Simulation summary

* Sc2SiO5 (Cmc21): HSE06 hybrid DFT effective mass of electrons 1.85 m0
* ScInSe2 (P63/mmc), +1% biaxial strain in the (0001) plane: r²SCAN-L calculated minimum vertical band gap 1.032 eV
* tetragonal HgZnSn2Sb4 (I-4, No. 82), at 4.5 GPa: DFT (PBEsol) V/N 30 Å^3/atom
* Sc3GaO (Pmmm): r2SCAN meta-GGA DOS near E_F (about ±0.2 eV) 0.500 states/eV per atom, unscreened plasma energy averaged over polarisation directions 3.337 eV, mean ρ_0 × λ over crystal directions 17.96 10⁻¹⁶ Ω m²
* rhombohedral SbRhF6 (R-3, No. 148): DFT (PBEsol) (remark: without LO-TO splitting) ω_max(Γ) 515 cm⁻¹
* monoclinic Ba2Y2O5 (C2/m, No. 12): r2SCAN meta-GGA (remark: without LO-TO splitting) ω_max(Γ) 511 cm⁻¹
* rhombohedral In4N2PAs (R3m, No. 160): DFT (PBEsol) V/N 21 Å^3/atom
* tetragonal K4GaBr5 (I4, No. 79), biaxially strained by +1% in the (001) plane: DFT (PBEsol) total energy per atom referenced to zero strain 0.854 meV/atom, average in-plane stress (σ_xx + σ_yy)/2 (tensile > 0) 0.392 GPa
* hexagonal molybdenum monophosphide, shear strain of +1.5% between the [11-20] and [1-100] directions: PBEsol+DMFT maximum long-time d-shell magnetic moment in the paramagnetic phase 0.085 μ_B, max. d-shell μ_inst 1.717 μ_B, quasiparticle mass renormalization 1.091
* rhombohedral Cu3VS3Se (R3m, No. 160), uniaxially strained by +1.5% along [11-20]: B3LYP V/N 22 Å^3/atom
* ε-Ag3Sn (Pmmn), +2% biaxial strain in the (001) plane, other dimensions held: MACE-MPA-0 (machine-learned potential) total energy per atom referenced to zero strain 6.180 meV/atom, average in-plane stress (σ_xx + σ_yy)/2 (tensile > 0) 2.431 GPa
* rhombohedral Li4NI (R-3m, No. 166): PET-MAD-S 1.6 (machine-learned potential) V/N 16 Å^3/atom
* MnP-type platinum monosilicide, uniaxially strained by +1% along [001]: MACE-MPA-0 (machine-learned potential) total energy per atom referenced to zero strain 0.829 meV/atom, σ_uniaxial (tensile > 0) 1.754 GPa
* cubic RhPt (Pm-3m, No. 221): MACE-MPA-0 (machine-learned potential) (remark: without LO-TO splitting) ω_max(Γ) 161 cm⁻¹
* trigonal TiSnS4 (P3m1, No. 156): r²SCAN+rVV10 calculated bandgap 0.7 eV
* tetragonal FeCo2PdN (P4/mmm, No. 123): PBEsol+SOC calculated bandgap 0.0 eV